Simulation summary

α-cristobalite SiO₂(101) with 4.9 Q3 silanols (single Si-OH) per nm², reaction O-Sb(OEt)2* + H2O → O-Sb(OH)(OEt)* + EtOH (co-reactant's ligand exchange; following O-H* + Sb(OEt)3 → O-Sb(OEt)2* + EtOH; the grafted Sb is bonded to one O of the surface), lateral cell area of 1.63 nm²; r2SCAN+rVV10 (remark: this method missed its lab check on barriers); activation barrier relative to the adsorbed state 0.92 eV; ETS relative to separated reactants 0.12 eV; reverse barrier from the adsorbed products 0.04 eV; max(Ej − Ei) over all states i and later states j of the reaction path, including the desorbed state 1.05 eV